face-centered cubic Au was studied in EAM (force field), where its bulk modulus B0 equals 180 GPa. In the lab, Au (Fm-3m) shows a bulk modulus of 171.7 GPa (cubic, 298 K, adiabatic).

Within GFN1-xTB (tight binding), SnSi₄C₅ [P3m1] is found to have a bulk modulus B0 of 199 GPa.

Within DFT (PBE), rock-salt InN [Fm-3m] is found to have a bulk modulus B0 of 150 GPa. Measurements on it find a bulk modulus of 163 GPa (rock-salt, high-pressure phase, zero-pressure value, energy-dispersive XRD).

Within SevenNet-0 (machine-learned potential), SnGeSi₂O₈ [Pmmm] is found to have a bulk modulus B0 of 236 GPa.